DFT results

HSE06 on r²SCAN geometries predicts that a Ga atom (bonded to 5 O; 2.48 Å from the defect) at an O vacancy (charge 0; the missing O was bonded to 2 Ga and 1 Zn; nearest metals Zn at 1.5 Å, Ga at 1.6 Å, Ga at 2.3 Å, Ga at 2.5 Å and Ga at 3.4 Å) in In-Ga-Zn oxide (amorphous, 2:1:1 metal atomic ratio) (remark: such values missed their lab check; a learned potential made the glass) has a quadrupole coupling C_Q of ⁷¹Ga of -10.2 MHz. transition-state theory on ωB97M-V//r²SCAN+rVV10 predicts that ethanol adsorbed on methylated amorphous SiO2 (a model of SiOCH), with 2.8 Si-CH3 and 1.4 OH per nm² (1.45 nm² cell, gas at 10 Pa) (remark: not checked against measurements; one patch of a glass that a learned potential made; the slab may have a lower form) has a log10 of the equilibrium fractional coverage by the intact molecule, ignoring reactions (250 °C) of -5.6. LAK on r²SCAN geometries gives a Zn atom (neighbours O at 1.90, 1.90 and 2.02 Å; nearest metal Zn at 3.00 Å; 1.75 Å from the defect) at an O vacancy (charge +1; the missing O was bonded to 2 In, 1 Ga and 1 Zn; nearest metals Zn at 1.8 Å, In at 2.0 Å, Ga at 2.1 Å, In at 3.1 Å and Ga at 3.6 Å) in amorphous phase of InGaZnO4 (3 K/ps quench) (remark: not checked against measurements; a learned potential made the glass; it may ionize in a larger cell; the isotropic part lacks core polarization; this form is never the stable one in HSE06) an isotropic ⁶⁷Zn hyperfine coupling of 77.0 MHz, a principal ⁶⁷Zn hyperfine value (smallest in size) of 66.0 MHz, a principal ⁶⁷Zn hyperfine value (middle in size) of 73.0 MHz and a principal ⁶⁷Zn hyperfine value (largest in size) of 91.0 MHz. DD-PBE0 gives F on O's site in amorphous In-Ga-Zn oxide (In:Ga:Zn = 4:2:3) (Fermi level at the conduction band minimum, against ½F2 and ½O2) (remark: a learned potential made the glass; not checked against measurements) a standard deviation over sites of the formation energy (charge +1) of 0.31 eV. HSE06-D3//r²SCAN+rVV10 gives TiI4 adsorbed on Si(100)-(2×1), with one OH and one H on each dimer, and every OH on the same side of the row (coverage 0.85 per nm², intact) (remark: not checked against measurements) an adsorption energy (negative if bound) of -1.13 eV. HSE06 ΔSCF on r²SCAN+rVV10 geometries gives a C atom (bonded to H and 2 C) of intact adsorbed hexafluoroacetylacetone (enol) on amorphous HfO2 with 6.7 OH groups/nm² (coverage 0.84 per nm²) (remark: its lab check passed, but had no case like this; one small patch, and a learned potential made the glass; at best metastable, as a reacted form is lower; a bond of the surface opens) a core-level C 1s binding energy (from the vacuum level of the adsorbate-free surface, calibrated to one measured line) of 289.56 eV. PBEsol + Landauer transport gives C_i at the asymmetric 70° GB (10 -6 -4 1)/(8 -6 -2 -9), hcp Ru (site ranked 49 of 94 from the most stable by a learned potential, 0.99 solute atoms per nm²) (remark: the same calculation in r2SCAN missed its lab check on pure metals' clean boundaries) a specific resistance added to the clean boundary's of 0.040 fΩ m², a specific resistance of 0.803 fΩ m², a mean electron reflection probability (incident from the (10 -6 -4 1) grain) of 52.9 %, a mean electron reflection probability (incident from the (8 -6 -2 -9) grain) of 58.6 % and a Landauer conductance per area of 0.6947 ×10¹⁵ S/m². harmonic transition-state theory on r²SCAN+rVV10//rev-vdW-DF2 predicts that the reaction Mo(C6H6)2* → Mo(cyclo[CCHCHCHCHCH])(C6H6)* + H* on Mo(110) precovered with 9.1 NH per nm² (1.75 nm² cell) (remark: the same calculation in rev-vdW-DF2 missed its lab check on clean surfaces' barriers; the layer rearranges into a higher form than its reference, and a lower one may exist; the barrier may be too high, as the path starts above the reactants' lowest state; may be too fast, as any rise to the separated fragments isn't counted) has a log10 of the forward rate constant in s⁻¹ (200 °C) of 3.3, a log10 of the forward rate constant in s⁻¹ (300 °C) of 5.0 and a log10 of the forward rate constant in s⁻¹ (400 °C) of 6.2. harmonic transition-state theory on r²SCAN+rVV10//rev-vdW-DF2 predicts that the reaction Hhfac* → hfac* + H* on Ir(111) (Hhfac: hexafluoroacetylacetone (enol), hfac: hexafluoroacetylacetonate) (remark: the same calculation in rev-vdW-DF2 missed its lab check on barriers) has a log10 of the forward rate constant in s⁻¹ (200 °C) of 6.3, a log10 of the forward rate constant in s⁻¹ (300 °C) of 7.6, a log10 of the forward rate constant in s⁻¹ (400 °C) of 8.5, a log10 of the backward rate constant in s⁻¹ (300 °C, per site at unit coverages) of 5.9 and a log10 of the reaction probability per collision from the gas (300 °C) of 0.0. ωB97M-V without VV10//ωB97X-D3(BJ) predicts that gaseous YH(NHMe)2 (name: hydridobis(methylamido)yttrium) has a dipole moment of 2.40 D. B3LYP-D4/C-PCM with no outer waters predicts that the [SnCl2(OH)2]²⁻ dianion in the aqueous phase (seesaw, singlet) has a O-H bond length of the most positive H of 0.972 Å, a zero-point energy of 67.2 kJ/mol and a coordination number of Sn of 4. optB88-vdW//rev-vdW-DF2 gives the reaction W((CH3)3CN)(N(CH3)2)2* → W((CH3)3CN)(N(CH3)2)* + N(CH3)2* on W(110) (remark: the same calculation in rev-vdW-DF2 missed its lab check) an activation barrier from the adsorbed reactant of 1.04 eV. When PtSi (Pnma) is measured, the work function is 5.4 eV (300 K). optB88-vdW//rev-vdW-DF2 predicts that the (110) surface of PtSi (Pnma) (outer planes as cut: Pt2/Si/Si/Pt at depths of 0.0/0.6/1.0/1.5 Å, axes: 5.7 × 3.6 × 6.0 Å) (remark: not checked against measurements) has a work function of 5.15 eV. rev-vdW-DF2//r²SCAN+rVV10 gives AlCl3 on bare hex-La2O3(0001) (coverage 0.83 per nm², intact) (remark: not checked against measurements; counts from the monomer, though the vapour can be largely dimers) an adsorption energy (negative if bound) of -3.17 eV. LDA gives a perovskite SrTiO3/SrZrO3 (111) superlattice (1 and 1 cation planes in turn, stress-free, space group P21/c, pseudocubic axes a ≤ b ≤ c) (remark: not checked against measurements) a lattice constant a of 3.950 Å, a lattice constant b of 3.961 Å, a lattice constant c of 3.961 Å, a volume per formula unit of 61.98 Å³, a mean bond angle at the anions that join octahedra of 160.9 degrees and a largest deviation of a cell angle from 90° of 0.1 degrees. r²SCAN + transition-state theory with a kT/h prefactor gives a regular O atom near the interface of amorphous HfO2 on amorphous InGaZnO4 (2.7 Å into the amorphous InGaZnO4 from interface 1, total charge +1, reaction: O-H → H on another O, sought towards the channel's middle) (remark: one path at one site in one model; may include a change elsewhere in the stack; not checked against measurements) a log10 of the zero-point-corrected forward rate per second (at 125 °C) of 4.5, a log10 of the zero-point-corrected forward rate per second (at 400 °C) of 8.2, a log10 of the zero-point-corrected reverse rate per second (at 125 °C) of 10.3 and a log10 of the zero-point-corrected reverse rate per second (at 400 °C) of 11.6. RPBE//rev-vdW-DF2 predicts that CH2C(CH2)N adsorbed on δ-Ni2Si(100) (b < a < c setting) with Ni termination (remark: the same calculation in rev-vdW-DF2 missed its lab check) has a formation energy (against CH4(g), NH3(g) and H2(g)) of 4.52 eV. transition-state theory on r²SCAN+rVV10 gives the reaction Mo(CO)5* + H2 → Mo(CO)5(H2) (which leaves the surface) on β-Si3N4(0001) with 6.0 OH and 6.0 NH per nm², carrying the product of Mo(CO)6 → Mo(CO)5* + CO (1.50 nm² cell, gas at 10 Pa) (remark: not checked against measurements; the saddle may be that of another motion; the slab has a lower form) a Arrhenius activation energy of the reaction from the adsorbed state (250 °C) of 0.64 eV, a log10 of the prefactor of the reaction from the adsorbed state in s⁻¹ (250 °C) of 12.7, a log10 of the rate constant of the reaction from the adsorbed state in s⁻¹ (250 °C) of 6.5, a log10 of the reverse rate constant in s⁻¹ (250 °C) of 8.1 and a log10 of the reaction probability per collision (250 °C) of -6.6. ωB97M-V//ωB97X-D3(BJ) gives gaseous TiMeF2 (name: difluoro(methyl)titanium) (remark: not checked against measurements; a ground state's spin is unsure) an adiabatic electron affinity of 0.85 eV and an anion vertical detachment energy of 1.17 eV. r2SCAN gives oxygen vacancy (V_O) close to the interface between amorphous Al2O3 and amorphous In3GaZn2O8 (1.7 Å into the amorphous In3GaZn2O8 from interface 2, total charge 0, reaction: the O vacancy + H2 → 2 H on its cations) (remark: one path at one site in one model; an end point may not be fully relaxed; not checked against measurements) a forward barrier of 1.11 eV, a reverse barrier of 1.14 eV and a reaction energy (final less initial state) of -0.03 eV. r²SCAN + Boltzmann transport with a constant mean free path predicts that costibite CoSbS (Pmn21) (r2SCAN structure, axes a < b < c) (remark: this method missed its lab check; its Fermi surface is small, so slight doping could change this greatly; it has a gap, or nearly one, in some functional, so may be no metal; the bands' parts of the mean Hall coefficient nearly cancel, so unequal scattering could change even its sign) has an apparent carrier density from the size of the mean Hall coefficient at 295 K of 0.0899 ×10²² cm⁻³ and a Hall mobility at 295 K per nm of mean free path of 1.30 cm²/(V s). PBE0-D3(BJ) on r²SCAN+rVV10 geometries predicts that one Xe atom in BPSG with an atomic ratio B:P:Si = 3:2:14 (modeled as Si28B6P4O75) (at one cell's lowest site, centred 2.95 Å from the nearest atom of the undisturbed glass, closest contact Xe to O 3.20 Å) (remark: not checked against measurements; the glass is a bond-switching model) has a solution energy (from the free gas, negative if bound) of -0.13 eV. rev-vdW-DF2 predicts that AlH(CH3)2Cl_ads → AlH(CH3)2_ads + Cl_ads on aluminum-terminated RuAl(100) (remark: this method puts whole depositions too far uphill) has a reaction energy (each species adsorbed separately) of 0.02 eV. optB88-vdW//rev-vdW-DF2 gives O* + NH* → N* + OH* on Cu(111) (remark: not checked against measurements) a reaction energy (each species adsorbed separately) of 0.69 eV. B2GP-PLYP-D3(BJ)//ωB97X-D3(BJ) gives dissociative electron attachment to gas-phase In(AsH3) giving In⁻ + AsH3 (remark: not checked against measurements; an atom's spin-orbit lowering may be too small) a thermochemical threshold energy at 0 K of -0.12 eV.